DFT results

| formula | symmetry | theory | remark | E_mix (ref. CaPbTi2O6 and CaPbZr2O6, both Pmm2) [meV per atom] |
|---|---|---|---|---|
| CaPbZrTiO6 | No. 6 | PBEsol | doubtful: the cell and its end members may not have kept one structure | 7.526 |